Computed values

[DFT-r2SCAN] Fe3Ni20B6 [Fm-3m]: formation energy E_f of the most favorable swap defect between two different elements = 0.62 eV
[DFT-r2SCAN] SrRhSi2 [Cmcm], elements: metals: formation energy E_f of the most favorable swap defect between two different elements = 0.53 eV
[DFT-r2SCAN] SrAuAl4Ge2 [P4/mmm], elements: metals: formation energy E_f of the most favorable swap defect between two different elements = 1.55 eV
[DFT-r2SCAN] Hf2ZrN4 [Cmcm]: formation energy E_f of the most favorable swap defect between two different elements = 0.30 eV
[r2SCAN+rVV10] SbAs3Te6 [P2_1/m]: formation energy E_f of the most favorable swap defect between two different elements = 0.08 eV
[DFT-r2SCAN] Mg4CuIn3 [P4/mmm]: formation energy E_f of the most favorable swap defect between two different elements = 0.28 eV
[DFT-r2SCAN] LaRh6Ge3Si [P-6m2]: formation energy E_f of the most favorable swap defect between two different elements = 0.43 eV
[DFT-r2SCAN] SmCu2Al [Pnma], elements: metals: formation energy E_f of the most favorable swap defect between two different elements = 0.28 eV
[DFT-r2SCAN] AlTaN2 [P6_3/mmc], elements: metals: formation energy E_f of the most favorable swap defect between two different elements = 3.97 eV
[DFT-r2SCAN] Ru3Ge [P4/mmm]: formation energy E_f of the most favorable swap defect between two different elements = -0.45 eV
[DFT-r2SCAN] Cu4Te5Se [Pmmn] (remark: another defect is cheaper): formation energy E_f of the most favorable swap defect between two different elements = 1.04 eV
[r2SCAN+U] inverse spinel NiFe2O4 [Imma]: formation energy E_f of the most favorable swap defect between two different elements = 0.07 eV